When HCOO adsorbed on Ru(10-15) (1.35 nm² cell) is calculated with rev-vdW-DF2 (remark: lies above a mixture of thinner and denser layers in rev-vdW-DF2), the work function at a coverage of 8.1 per nm² is 4.40 eV and the mean Bader charge per adsorbate at 8.1 per nm² is -0.57 e. When CH$_{3}$O-covered Co/Si-terminated CoSi(100) (1.17 nm² cell) is calculated with rev-vdW-DF2 (remark: the surface itself rearranges; at best metastable in rev-vdW-DF2; may be far too high, as forms that rebuild the surface were set aside), the work function at a coverage of 12.8 per nm² is 3.04 eV and the mean Bader charge per adsorbate at 12.8 per nm² is -0.78 e. When an adlayer of atomic Mo on Mo/N-terminated β-Mo2N(001) (1.08 nm² cell) is calculated with rev-vdW-DF2, the work function at a coverage of 0.9 per nm² is 3.90 eV and the mean Bader charge per adsorbate at 0.9 per nm² is -0.07 e. When TiN(111) capped with a complete NH layer in place of the next N layer (0.93 nm² cell) is calculated with r2SCAN+rVV10, the work function is 2.49 eV. We ran PBEsol on rescaled r2SCAN geometries on a freestanding 2.9 nm (110) film of cubic molybdenum [Im-3m] (13 atomic layers) (remark: this method missed its lab check on elements' work functions) and found that its work function is 4.67 eV. We ran rev-vdW-DF2 on the Si-terminated ZrSi$_{2}$(021) surface with an adsorbed NO layer (lattice constants c < a < b) (0.92 nm² cell) (remark: the surface itself rearranges; at best metastable in rev-vdW-DF2) and found that its work function at a coverage of 2.2 per nm² is 4.81 eV, its mean Bader charge per adsorbate at 2.2 per nm² is -2.17 e, its work function at a coverage of 7.6 per nm² is 5.62 eV, its mean Bader charge per adsorbate at 7.6 per nm² is -2.11 e, its work function at a coverage of 10.9 per nm² is 5.45 eV and its mean Bader charge per adsorbate at 10.9 per nm² is -1.91 e. We ran rev-vdW-DF2 on CN* on Ru/Si-terminated RuSi(110) (CsCl-type) (0.97 nm² cell) (remark: the surface itself rearranges; at best metastable in rev-vdW-DF2; a forced packing, past saturation) and found that its work function at a coverage of 14.4 per nm² is 9.49 eV and its mean Bader charge per adsorbate at 14.4 per nm² is -0.53 e. We ran PBEsol on rescaled r2SCAN geometries on a freestanding 0.66 nm (111) film of cubic rhodium [Fm-3m] (3 atomic layers, with 8 H atoms/nm² adsorbed in an ordered layer on the top face) (remark: this method missed its lab check on elements' work functions) and found that its electron work function W, mean of the top and bottom sides is 5.18 eV.